Simulation summary

amorphous SiO2 with 4.1 OH per nm², C atom (in C4H12N, which has no bond to the surface; bonded to 3 H and C; 2.0 Å below the adsorbate-free surface's top heavy atom) of reacted HNEt2 (turned into C4H12N (with H from the slab, with no bond to the surface)), coverage 0.69 per nm² | PBEsol ΔSCF on r2SCAN+rVV10 geometries (remark: not checked against measurements; one small patch, and a learned potential made the glass; the surface is metastable, as it has a lower form; other products may be lower) | core-level C 1s binding-energy shift (relative to C bonded to 3 H and C in gaseous HNEt2): -0.25 eV
(0001) face of ruthenium with 25% of its hcp hollows filled by oxygen in a 2×2 superstructure, C atom (bonded to H, 2 C and Ru, and to Ru of the surface) of intact adsorbed RuCp2, θ = 0.99 nm⁻² | r2SCAN ΔSCF on r2SCAN+rVV10 geometries (remark: not checked against measurements) | chemical shift of the carbon 1s binding energy relative to C with one H, 2 C and one Ru as neighbours in ruthenocene vapour, with the surface's pre-adsorption work function added: -0.37 eV | initial-state part of the C 1s shift (relative to C bonded to H, 2 C and Ru in gaseous RuCp2, after adding the adsorbate-free surface's work function): 1.74 eV | final-state (screening) part of the C 1s shift (relative to C bonded to H, 2 C and Ru in gaseous RuCp2, after adding the adsorbate-free surface's work function): -2.11 eV